Calculated properties

Formula  Case  Method  Remark  S 2p core-level binding-energy shift relative to the mean line inside the defect-free monolayer MoS$_2$ [eV]
amorphous Al2O3 on monolayer MoS2  added S atom (bonded to 3 Al at 2.23 to 2.38 Å; 1.0 Å into the amorphous Al2O3 from the interface) at S on O's site (charge 0; 1.0 Å into the amorphous Al2O3 from the interface) in a stack  HSE06 ΔSCF on HSE06+D3(BJ) geometries  atoms' shifts narrowly missed their lab check; one small model of the interface; includes this model's interface dipole  -1.88